{"formula": "thermal ALD of MoSi2 on Si-terminated hexagonal MoSi2(10-11) from MoH2Cp2, then SiH3CH3", "case": "doses: 10 Pa for 2 s then 100 Pa for 10 s, with 5 s purges", "xc": "a mean-field microkinetic model on optB88-vdW//rev-vdW-DF2 (worse than guessing on published processes)", "remark": "this model missed its lab check; growth from the precursor alone may be false; the model has no sink for the precursor's carbon, so any that stays limits growth; saturation is unsure, as dense layers rebuild the surface; no growth of MoSi2, with solid C favoured; that may be false, as this functional puts deposition too far uphill", "net Mo gain per ALD cycle at a substrate temperature of 200 °C [atoms/nm²]": 0.00, "net Si gain per ALD cycle at a substrate temperature of 200 °C [atoms/nm²]": 0.00, "net Mo gain per ALD cycle at a substrate temperature of 400 °C [atoms/nm²]": 0.00, "net Si gain per ALD cycle at a substrate temperature of 400 °C [atoms/nm²]": 0.00}
{"formula": "gas-phase dissociative electron attachment e⁻ + LaPhCl2 → LaPhCl⁻ (rearranged) + Cl", "xc": "ωB97M-V//ωB97X-D3(BJ)", "remark": "not checked against measurements", "thermodynamic threshold energy at 0 K [eV]": 4.45}
{"formula": "Zr at the Σ13 (431)[-111] symmetric tilt grain boundary in fcc Cu", "case": "substituting on the most open Cu site, one solute atom per 0.98 nm²", "xc": "r²SCAN", "remark": "this method missed its lab check", "energy change on moving the solute from a substitutional site in bulk Cu to the segregation site [eV]": -1.41}
{"formula": "Au", "sg": "Fm-3m", "case": "(110) surface, 16.0 Å slab, relaxed in the 1×1 cell, cut between atomic planes 1.46 Å apart, for the Au atom 1.26 Å below the outermost atom", "xc": "r²SCAN", "outward relaxation relative to the bulk-terminated position [Å]": 0.08, "in-plane shift Δr∥ from the bulk lattice site [Å]": 0.00, "partial charge from Bader analysis [e]": 0.01, "closest Au–Au separation [Å]": 2.822}